Calculated properties

* hydroxylated monoclinic HfO2(-111), with 2.3 terminal OH and 2.3 bridging OH per nm², surface O atom (bonded to 3 Hf, and to W of the adsorbate; 1.3 Å below the adsorbate-free surface's top heavy atom) beside the adsorbed product of the step O-H* + W(NtBu)2(NMe2)2 → O-W(NtBu)2(NMe2)* + HNMe2, coverage 0.76 per nm²: r²SCAN ΔSCF on r²SCAN+rVV10 geometries (remark: its lab check passed, but had no case like this; the product may have lower forms) O 1s core-level binding energy (CLBE, from the surface's pre-adsorption vacuum level, aligned to one measured peak) 535.12 eV, O 1s chemical shift referenced to the substrate's own O 1s line -0.08 eV, initial-state contribution to the O 1s core-level shift relative to the substrate peak -0.03 eV, final-state relaxation term in BE(O 1s) − BE(substrate O 1s) -0.05 eV
* α-cristobalite SiO2(101) with 4.9 single silanols per nm², O atom (in CH5O3Si; bonded to 2 O) of the adsorbed product of the step O-SiH2Me* + O3 → O-SiHMe(OOOH)* (earlier: SiH3Me binds at O-H and loses H as H2), coverage 0.61 per nm²: PBEsol ΔSCF on r²SCAN+rVV10 geometries (remark: its lab check passed, but had no case like this; the product may have lower forms; less sure, as electrons probably drifted into a level that the hole pulls down) O 1s core-level binding energy (CLBE, from the surface's pre-adsorption vacuum level, aligned to one measured peak) 540.82 eV, O 1s chemical shift referenced to the substrate's own O 1s line 2.88 eV